{"compound": "Si22C22O33H66 supercell representing low-k OSG (SiCOH) with one terminal methyl per Si", "system": "reaction Si-O + NH3 → Si-NH2 + H-O of one molecule with one Si-O bond, at one 1.63 Å bond picked for a low transition state, with the attacked Si bonded to 3 O and 1 C, and the leaving O to 2 Si at an angle of 140° to the bond", "method": "PBE0-D3(BJ) on r2SCAN+rVV10 geometries", "remark": "the glass is a bond-switching model", "calculated supercell bandgap at the Γ point prior to insertion of the molecule [eV]": 7.65, "calculated HOMO–LUMO gap of the reactant-complex cell at Γ [eV]": 7.25, "calculated transition-state band gap at Γ [eV]": 6.54, "calculated E_g (supercell, Γ, product state) [eV]": 7.18}
{"compound": "an interstitial N2 molecule in amorphous In-Ga-Zn oxide (In:Ga:Zn = 1:4:1)", "system": "at a site beside a void where it rests at charge 0 as an N2 molecule, with N bonded to no metal, and N bonded to In at 2.48 Å, Fermi level at the conduction band minimum, against N2 gas", "method": "DD-PBE0", "remark": "a learned potential made the glass; not checked against measurements; without dispersion; one site in one model", "defect formation energy, q = 0 [eV]": 1.69}
{"compound": "AlN(10-10), with one NH2 on each top Al and one H on each top N", "system": "reaction N-H* + N-AlMeCl* → (N)2AlCl* + CH4 (later ligand exchange; following N-H* + AlMe2Cl → N-AlMeCl* + CH4; the grafted Al is bonded to one N and one NH2 of the surface), 0.93 nm² cell", "method": "transition-state theory on HSE06-D3(BJ)//r2SCAN+rVV10", "remark": "r2SCAN+rVV10 missed its lab check on barriers; may be largely strain", "log10(k/s⁻¹) at 100 °C": -8.8, "log10(k/s⁻¹) at 200 °C": -4.2, "log10(k/s⁻¹) at 300 °C": -1.2, "log10(k/s⁻¹) at 400 °C": 0.9}
{"compound": "Zr6PtSb2", "space_group": "P-62m", "system": "r2SCAN structure", "method": "LAK", "resistivity–mean free path product for transport along a, constant-λ approximation [×10⁻¹⁶ Ω m²]": 61.9, "ρ₀λ product along c (constant mean free path approximation) [×10⁻¹⁶ Ω m²]": 7.53, "ρλ (constant λ, from direction-averaged σ) [×10⁻¹⁶ Ω m²]": 18.2}
{"compound": "bare Mo(110)", "system": "reaction [C8H17S]* + MoCl5 → Cl* + [C8H17S]MoCl4* at a full inhibitor layer of 1-octanethiol (bound by OctSH → C8H17S* + ½ H2; 5.9 per nm²), less one molecule per cell,, 1.54 nm² cell, gas at 10 Pa", "method": "transition-state theory on r2SCAN+rVV10", "remark": "not checked against measurements; each molecule is taken to wait as the bound ion; from a constrained structure, not a true saddle; the rate leaves out the wait in a deeper state, so may be far too fast; the reference layer relaxed to a lower form; the top may be a constrained point on the way into the layer; with estimated vibrations", "log10 of the reverse rate constant in s⁻¹ at 400 °C": -12.4, "log10 of the probability of reaction per gas-surface collision at 400 °C": -2.1}
{"compound": "the second transition state in the aqueous cleavage of the Si-N bond of Si(OH)3-N(SiH3)2 (a cluster model of silicon nitride) by water (helped by H2SO4)", "system": "3 further explicit waters, etchant at 1 mol/L, its parts already together, associative path; at this point: H transfer", "method": "ωB97M-V/SMD//B3LYP-D4", "WBI(Si–N_leaving)": 0.41, "IAO charge on the central Si atom [e]": 1.85, "leaving-nitrogen IAO charge [e]": -1.10}
{"compound": "silicon (Si)", "system": "Fe interstitial defect next to substitutional Al (Fe_i–Al_Si), charge 0, spin 3/2, about Cs symmetry, nucleus: Si with 4 Si at 2.35 to 2.39 Å and 1 Fe at 2.80 Å, 2.8 Å from the atom with the most spin", "method": "r2SCAN on HSE06 geometries", "local spin population from Voronoi analysis [electrons]": -0.018}
{"compound": "a-InGaZnO4 at a low density of 4.75 g/cm³", "system": "O atom (bonded to 3 In; 3.58 Å from the defect) at interstitial H (charge -1; as H on metal; nearest metals Zn at 1.7 Å, In at 2.1 Å, Zn at 2.9 Å, In at 2.9 Å and Ga at 3.3 Å)", "method": "r2SCAN", "remark": "such values missed their lab check; a learned potential made the glass; usually not the lowest form at this charge", "¹⁷O NMR quadrupolar coupling parameter C_Q [MHz]": 4.54, "asymmetry η_Q of the quadrupole coupling tensor": 0.62}
{"compound": "gaseous PdCpF", "system": "name: (cyclopentadienyl)fluoropalladium", "method": "ωB97M-V//ωB97X-D3(BJ)", "remark": "a ground state's spin is unsure", "energy change on structural relaxation of the cation after vertical ionization [eV]": -0.43, "energy of the relaxed anion relative to the anion at the neutral geometry [eV]": -0.40}
{"compound": "polar Pca2₁ ZrO2 containing Er on 6.25% of cation sites together with compensating O-site vacancies on 1.56% of O sites", "system": "(111) film at +2% biaxial strain, one quasi-random Zr30Er2O63 cell, single domain, axis 1 the long one and 3 along the polarization as counted from fluorite", "method": "r2SCAN+rVV10", "remark": "not checked against measurements", "C44 [GPa]": 74, "C55 [GPa]": 53, "C66 [GPa]": 89}
{"compound": "gas-phase dissociation ZnEt2(OH2) → ZnEt2 + H2O", "method": "ωB97M-V//ωB97X-D3(BJ)", "remark": "not checked against measurements", "0 K bond dissociation energy [eV]": 0.23}
{"compound": "freestanding (100)-oriented rutile TiO2 (P42/mnm) film 6 cation layers thick", "system": "at -2% biaxial strain, bare", "method": "one-shot HSE06 on r2SCAN+rVV10 orbitals and geometries", "remark": "not checked against measurements; one-shot gaps come out too wide in this compound; the k-mesh can miss a band edge", "average electron affinity (EA) of the top and bottom surfaces [eV]": 4.50, "calculated band gap (counting any surface states) [eV]": 4.24}